First-principles data

the breaking of the In-O bond by H$_3$PO$_4$(aq) in indium silicate modeled as the cluster In(OH)$_2$(H$_2$O)-OSi(OH)$_3$ (3 additional explicit waters, etchant concentration 1 mol/L, via initial coordination of the entering group to the metal) was studied in PBE0-D3(BJ)/SMD//B3LYP-D4 (remark: this method missed its lab check; the metal has fewer neighbors than in many solids, so may react far more easily than its film; the metal may hold too few waters; ωB97M-V's barriers on metals are below measured ones; forms with a further bridge, which can be much lower, were left out), where its Gibbs energy of activation at 25 °C taken as the largest increase from the reactants or any preceding minimum equals 52.9 kJ/mol and its log10 k (Eyring, per bond, k in s⁻¹, 25 °C, 1 M etchant) equals 3.5.
An O atom (bonded to 3 Ga; 2.69 Å from the defect) at interstitial H (charge -1; as H on metal; nearest metals Ga at 1.6 Å, Ga at 1.8 Å, Ga at 2.9 Å, Ga at 3.1 Å and In at 3.2 Å) in amorphous In-Ga oxide (In:Ga = 1:2) was studied in LAK on r2SCAN geometries (remark: such values missed their lab check; a learned potential made the glass; usually not the lowest form at this charge; includes a lasting rearrangement of the glass), where its C_Q (e²qQ/h) of ¹⁷O equals 5.67 MHz.
Within DD-PBE0 on HSE06 geometries, Sr on Hf's site next to interstitial Cu in monoclinic HfO2 [P21/c] (charge 0, spin 1/2, about C1 symmetry, nucleus: Cu with 4 O at 1.90 to 1.93 Å and 2 Hf at 2.55 Å, part of the defect and with the most spin) (remark: transition-metal guests' couplings missed their lab check; the orbital term is left out, and may be large) is found to have an anisotropic part (A∥ − A$_{iso}$)/2 of the ⁶³Cu hyperfine interaction of -249 MHz.
Within transition-state theory on r2SCAN+rVV10, the reaction Si-O + HBr → Si-Br + H-O of one molecule with one Si-O bond in amorphous silicon oxycarbide with 9% C and no H (modelled as Si42C10O64) (at one 1.63 Å bond picked as typical, with the attacked Si bonded to 4 O, and the leaving O to 2 Si at an angle of 134° to the bond) (remark: not checked against measurements; the glass is a bond-switching model; may be several orders of magnitude too high; the attacked bond doesn't fully break; no tunnelling or back reaction) is found to have a log₁₀ k (k in s⁻¹, from the reactant complex, 25 °C) of -27.9 and a log10 of the rate in s⁻¹, normalized per bond, at the equilibrium gas loading for 1 bar and 25 °C of -28.9.
Within ωB97M-V//r2SCAN+rVV10, the etch reaction ScF3(s) + 2 CH3COOH(g) → ScF(CH3COO)2(g) + 2 HF(g) of bulk ScF$_3$ crystal [Pm-3m] (remark: only r2SCAN+rVV10 has a lab check's verdict) is found to have an energy of the overall reaction per atom removed of 3.16 eV.
Ca on Ga's site next to Cd on Ga's site in wurtzite GaN [P63mc] (charge -1, spin 1/2, about Cs symmetry, nucleus: N with 3 Ga at 1.90 to 1.91 Å and 1 Cd at 2.16 Å, 3.34 Å from the atom with the most spin, mean of 2 alike) was studied in DD-PBE0 on HSE06 geometries, where its isotropic hyperfine parameter A$_{iso}$ of ¹⁴N equals 1.99 MHz, its nitrogen-14 anisotropic hyperfine parameter (A∥ − a)/2 equals 2.36 MHz, its e²Qq/h (¹⁴N) equals -0.66 MHz and its ∫(ρ↑ − ρ↓) dV over the atom's Voronoi cell equals 0.042 electrons.
m-phase Hf$_{0.5}$Zr$_{0.5}$O$_2$ (P21/c) containing aluminum at 3.12% and phosphorus at 3.12% of all cations (no applied stress, one SQS realization with cell contents Hf$_{15}$Zr$_{15}$AlPO$_{64}$) was studied in HSE06 on r2SCAN+rVV10 geometries (remark: not checked against measurements), where its theoretical VBM–CBM gap (counting any defect levels) equals 5.4 eV.
Within rev-vdW-DF2 on r2SCAN+rVV10 geometries, the reaction Hf-O + H2 → Hf-H + H-O of one molecule with one Hf-O bond in amorphous Hf2Si2O5N2 (lowest found in a search over such bonds) (remark: barely checked against measurements; a learned potential made the glass; probably about 0.2 eV too low, to judge by coupled cluster on molecules; the search is unsure in glasses with a metal; the attacked bond doesn't fully break; a higher saddle may lie on the way) is found to have a barrier height ΔE‡ relative to the infinitely separated molecule and glass of 0.78 eV.
A C atom (in a molecule with no bond to the surface; bonded to H and 2 C) of intact adsorbed 2,2,6,6-tetramethyl-3,5-heptanedione (enol) on hydroxylated α-Al$_2$O$_3$(0001) (15.3 bridging OH/nm²) (surface coverage 0.73 nm⁻²) was studied in PBEsol ΔSCF on r2SCAN+rVV10 geometries (remark: not checked against measurements), where its core-level C 1s binding-energy shift (relative to C bonded to H and 2 C in gaseous Hthd) equals -0.38 eV.
Within r2SCAN+rVV10, the band of the twist of SiH2 bonded to two Si (one mode per cell) at the reacting site before the step H* + H* → H2(g) (with both atoms from the first of two neighbouring top atoms that aren't dimerised (SiH-H and GeH-H); each site atom also has an outer H) on Si(001)(2×1)-H (2.4 nm² surface cell) (remark: not checked against measurements) is found to have an IR band intensity per simulation cell (electric field along the surface normal) of 0.0 km/mol.
Within r2SCAN + Kubo-Greenwood on PBEsol geometries, random substitution of aluminum by niobium in cubic AlRu [Pm$\bar{3}$m, cubic] (6.1 defects per 100 lattice sites, i.e. 12% of the Al sublattice, static lattice, directionally averaged) is found to have an electrical resistivity in the T → 0 limit of 28.1 μΩ·cm and a specific residual resistivity of the defects ρ$_0$/c of 4.6 μΩ cm per % of sites.
the reaction I2* → 2 I* on Si-terminated MnP-type RhSi(011) (axes b < a < c) precovered with 17.7 F per nm² (supercell area of 1.58 nm²) was studied in optB88-vdW//rev-vdW-DF2 (remark: the same calculation in rev-vdW-DF2 missed its lab check on clean surfaces' barriers; the surface itself rearranges; the layer rearranges into a lower form than its reference; may include a further rebuilding of the surface; only an estimate, as no saddle converged), where its energy of the activated complex relative to the reactant in the gas phase equals 2.95 eV.
A Si atom (bonded to 3 O and C) of intact adsorbed Si(nPr)(OMe)3 on Ru(0001), with a quarter layer of O in hcp hollows (2×2) (coverage 0.57 per nm²) was studied in RPBE ΔSCF on r2SCAN+rVV10 geometries (remark: not checked against measurements), where its core-level Si 2p3/2 binding-energy shift (relative to Si bonded to 3 O and C in gaseous Si(nPr)(OMe)3, after adding the adsorbate-free surface's work function) equals 0.22 eV.
Within r2SCAN+rVV10, antipolar Pbca-Hf$_{0.5}$Zr$_{0.5}$O$_2$ with 18.8% of the host cations replaced by europium and 4.69% of the oxygen sites left vacant to compensate (no applied stress, one SQS realization with cell contents Hf$_{13}$Zr$_{13}$Eu$_6$O$_{61}$) (remark: not checked against measurements; the antipolar phase is strongly distorted; a more distorted form of the stress-free antipolar phase is lower) is found to have a shortest axis of the pseudocubic unit cell of 5.117 Å, an intermediate pseudo-cubic cell parameter of 5.157 Å and a maximum pseudocubic lattice parameter of 5.242 Å.
a single Pb adatom on monolayer MoSe2 was studied in DFT-PBEsol (remark: the same calculation in r2SCAN+rVV10 missed its lab check on metal adatoms), where its energy of adsorption from the free atom (negative for stable adsorption) equals -1.082 eV.
Within PBEsol on HSE06 geometries, a Zn substitutional on Al in w-AlN (S = 1/2 center, net charge 0, symmetry ~C3v) is found to have a net spin magnetization summed over all Al sites of 0.02 electrons, a net spin magnetization summed over all N sites of 0.92 electrons and a net spin magnetization summed over all Zn sites of 0.06 electrons.